Simulation summary

Calculations on tetragonal BaZrN₂ (space group P4/nmm, No. 129) with PET-OMAD-S (machine-learned potential) (remark: without LO-TO splitting) yield a highest zone-center phonon frequency of 686 cm⁻¹.